Q: What does PBE0@PBE give for a two-dimensional structure of Ga₃SeTe₂ (in-plane εxx = εyy = +4.5%) (remark: doubtful)?
A: The ionization potential is 5.99 eV.